Simulation summary

crystal  symmetry  system  method  result
Ge3Ir4Ni4Si5  Pm  -  r2SCAN  cell volume per atom 13.7 Å^3/atom
AlGaN2(11-20) surface  P3m1  t_film = 9.5 Å  RPBE  ionization energy 5.67 eV